According to HSE06, VTaLi2O6 (R3, #146) has a calculated min. direct gap of 3.815 eV. According to PBE, RuCo2Ni (P3m1) has a net magnetization of 0.80 μB per atom. According to SevenNet-l3i5 (machine-learned potential), SnInCu (P3m1, #156) has a volume of 22.4 Å3/atom. At the LDA level, ordered Sc0.5In0.25Al0.25N (Pmmm, #47) (pressure: 10 GPa) shows a volume of 10.2 Å3/atom.